Calculated properties

compound	space group	system	theory	remark	result
hafnium in place of an zirconium atom in amorphous Ru50Zr50	-	sample mean, one value per site	PBEsol on r2SCAN geometries	not checked against measurements; a learned potential made the glass; only 1 site gave a value	ΔE_sub, reference: bulk Hf, bulk Zr -0.05 eV
the reaction (CH3)2NNH2* → N(CH3)2* + NH2* on Rh(111) precovered with 1.9 (MeCp) per nm²	-	1.57 nm² cell	rev-vdW-DF2	this method missed its lab check on clean surfaces' barriers; the clean surface's cell may differ in width	ΔETS relative to the clean surface (gas-phase reference for both) 0.42 eV
Fe-segregated Mo(001)/TiN(001) coincidence interface	-	1 solute per 0.79 nm², 8:9 surface unit cell match, twist angle 45°, TiN strain -0.7% and -0.7%	PBEsol	the same calculation in r2SCAN missed its lab check; an idealized interface, with no sites tried inside the TiN	change in ideal work of separation per segregant atom, Rice-Wang thermodynamic model, segregant on the Mo fracture surface (negative if embrittling) 1.16 eV
TiSi	Pnma	free-standing 1.75 nm thick (001) film, 28 atomic layers, both faces Si/Ti-terminated and cut 1.13 Å above the next Si/Ti layer	r²SCAN	not checked against measurements	formation energy per atom relative to the parent bulk crystal at 0 K 0.211 eV/atom; excess energy per unit nominal surface area at 0 K 2.01 J/m^2